DFT results

Compound, Case, Functional, Remark, Result
hydrogen interstitial defect in amorphous In-Ga-Zn oxide of metal composition In:Ga:Zn = 2:1:1, site average, HSE06 hybrid DFT, "a learned potential made the glass; probably too shallow; leaves out levels buried in the valence band, so may be too shallow", "filled H KS level vs. CBM, -1 charge state -1.87 eV"
Pt(CH3)2(CO)2 dissociation into Pt(CH3)(CO)2 and CH3 on the Si-terminated (011) surface of PtSi (lattice axes b < a < c), -, r²SCAN+rVV10//rev-vdW-DF2, this method puts whole depositions too far uphill, reaction energy at infinite separation of the adsorbed species -1.62 eV
am-Ga2O3, "O atom (bonded to 3 Ga; 2.42 Å from the defect) (the higher in coupling of 2 such) at an O vacancy holding one H (charge -1; as H on metal; the missing O was bonded to 3 Ga; nearest metals Ga at 1.3 Å, Ga at 1.8 Å, Ga at 2.5 Å, Ga at 3.0 Å and Ga at 3.1 Å)", LAK on r²SCAN geometries, "such values missed their lab check; a learned potential made the glass; metals trap two of the electrons, and in HSE06 such forms are almost never as stable as charge +1", ¹⁷O NMR quadrupolar coupling parameter C_Q 5.48 MHz
Langmuir–Hinshelwood step Al(CH3)3F* + MoF5* → Al(CH3)2F* + Mo(CH3)F5* on Mo(321), -, r²SCAN+rVV10//rev-vdW-DF2, "the same calculation in rev-vdW-DF2 missed its lab check; a bond is so stretched that an adsorbate may be little more than its pieces; the barrier may be far too high, as the path may not begin at the reactant's lowest pose; only an estimate, as no saddle converged", transition-state energy relative to the separately adsorbed reactants 1.10 eV
amorphous Ga-Zn-O with Ga:Zn = 2:1, "O atom (bonded to 3 Ga; 2.92 Å from the defect) at interstitial H (charge -1; as a hydroxyl; nearest metals Ga at 2.4 Å, Ga at 2.4 Å, Ga at 2.5 Å, Ga at 2.5 Å and Ga at 2.6 Å)", r2SCAN meta-GGA, "such values missed their lab check; a learned potential made the glass; metals trap two of the electrons, and in HSE06 such forms are almost never as stable as charge +1", ¹⁷O NMR quadrupolar coupling parameter C_Q 3.87 MHz; quadrupolar asymmetry parameter η_Q 0.70
Zr adatom on Al-terminated D023 Al3Zr(001), ideal surface with the energetically preferred termination, RPBE + transition-state theory with r²SCAN vibrations, the same calculation in r2SCAN missed its lab check on pure metals' adatoms; its lowest form is Zr on Al's site plus Al adatom; this ideal face wouldn't be stable in equilibrium, "lg D_defect (D in cm²/s, 300 °C) -19.1; log10 surface mass diffusivity δD [cm³/s], stoichiometric crystal, 100 °C -47.0; log10 surface mass diffusivity δD [cm³/s], stoichiometric crystal, 300 °C -34.0; log10 surface mass diffusivity δD [cm³/s], stoichiometric crystal, 400 °C -30.5"
"Hf(NMe2)4 adsorbed on GaN(0001), with OH on three in four of the top Ga atoms and H2O on the rest", "coverage 0.95 × 10¹⁴ cm⁻², molecular state", RPBE-D3//r²SCAN+rVV10, "not checked against measurements; the slab has an unscreened polarization field; the surface is metastable, as it has a lower form; at best metastable, as a reacted form is lower in r2SCAN+rVV10", adsorbate binding energy E_b (more negative = stronger binding) -0.75 eV
2H-MoSe2, molybdenum-site ruthenium (Ru_Mo), DD-RSH-CAM, less sure for a partly filled d or f shell, (1+/0) charge transition level above the VBM 0.47 eV; (1+/0) charge transition level below the CBM 0.92 eV; (0/1-) charge transition level above the VBM 1.08 eV; (0/1-) charge transition level below the CBM 0.31 eV